DFT results

Co3Ga2Al2 (R-3m) was studied in DFT (r2SCAN), where its net moment equals 0.0 μB/atom.
Within DFT (r2SCAN), CoTaSi$_{2}$ (P1, #1) is found to have an energy of formation of -0.5 eV/atom.